DFT results

According to DFT-PBE, the cesium rubidium lead chloride Cs₇RbPb₂Cl₁₂ (space group R32, rhombohedral) has a mixing enthalpy with respect to R3̄c Cs₄PbCl₆ and R3̄c Rb₄PbCl₆ of -3.747 meV per atom.
According to DFT-PBEsol, the (0 1 0) facet of platinum palladium nickel silicide PtPd₂Ni₃Si₃ (space group Amm2, orthorhombic) (15.7 Å film) has a γ_surf of 2.01 J/m².
At the BLYP level, the (0 0 1) facet of rocksalt yttrium mononitride (14.6 Å film) (remark: doubtful: it includes the strain energy of another functional's geometry) shows a γ_surf of 0.85 J/m².
According to DFT-PBE, the lead cadmium fluoride PbCdF₄ (space group R3̄m, rhombohedral) has a C13 of 66.89 GPa, a C33 of 115.8 GPa, a C44 of 31.86 GPa and a νH of 0.385.
At the LAK level, neutral Ge on the Si site (site 4 of 5) in SnSi₅Ge₆ (space group Pm, monoclinic) (24-atom cell, from the pure elements) (remark: doubtful: it includes the strain energy of another functional's geometry) shows an E_f of -0.03 eV.
At the DFT-PBE level, the (1 0 0) facet of indium gallium arsenide InGa₄As₅ (space group Imm2, orthorhombic) (8.3 Å film) shows a calculated direct gap Eg,dir of 1.053 eV. In experiments on Ga0.8In0.2As (alloy, F-43m), the band gap is 1.13 eV (film, 300 K, direct; epitaxial single crystal on (100) GaAs, n = 1e17-1e18 cm-3, electroreflectance).
According to DFT-PBEsol, the manganese zinc selenide MnZnSe₂ (space group P3̄m1, trigonal) has a formation energy of -0.31 eV/atom.
According to DFT-PBEsol, the (10-10) surface of PtAu (space group R-3m) (6.6 Å film) has a calculated bandgap of 0.00 eV. Experimentally, bulk Au0.5Pt0.5 (alloy) has a band gap of 0 eV (metallic, no gap).